[LAK on r2SCAN geometries] amorphous Ga-Zn oxide (Ga:Zn = 1:5), Zn atom (neighbours O at 1.75 and 1.76 Å; nearest metal Zn at 2.78 Å; 2.42 Å from the defect) at an O vacancy (charge +2; the missing O was bonded to 4 Zn; nearest metals Zn at 2.3 Å, Zn at 2.4 Å, Zn at 2.6 Å, Zn at 3.3 Å and Zn at 3.4 Å) (remark: such values missed their lab check; a learned potential made the glass): QCC C_Q for Zn-67 = -61.8 MHz, quadrupolar asymmetry = 0.10
[LAK on r2SCAN geometries] amorphous In-Zn-O with In:Zn = 1:5, Zn atom (bonded to 4 O; 3.84 Å from the defect) at interstitial H (charge -1; as a hydroxyl; nearest metals Zn at 2.4 Å, Zn at 2.6 Å, Zn at 2.7 Å, Zn at 2.9 Å and Zn at 3.0 Å) (remark: such values missed their lab check; a learned potential made the glass; it may ionize in a larger cell; metals trap two of the electrons, and in HSE06 such forms are almost never as stable as charge +1): QCC C_Q for Zn-67 = -21.4 MHz
[LAK on r2SCAN geometries] amorphous In-Zn-O with In:Zn = 1:2, Zn atom (bonded to 4 O; 3.77 Å from the defect) at an O vacancy holding two H (charge +2; as one H on metal and a hydroxyl; the missing O was bonded to 2 In and 2 Zn; nearest metals In at 2.1 Å, Zn at 2.1 Å, Zn at 2.4 Å, In at 2.8 Å and Zn at 3.0 Å) (remark: such values missed their lab check; a learned potential made the glass): QCC C_Q for Zn-67 = -16.7 MHz
[r2SCAN with semicore states] amorphous In-Zn-O with In:Zn = 1:3, Zn atom (bonded to 4 O at 1.92 to 2.04 Å) (the higher in coupling of 2 such), quenched structure 7, no defects (remark: such values missed their lab check; a learned potential made the glass): QCC C_Q for Zn-67 = -19.7 MHz